| crystal | space group | method | magnetization [T] |
|---|---|---|---|
| Ba<sub>2</sub>AlAmO<sub>5</sub> | #4 | r²SCAN | 0.47 |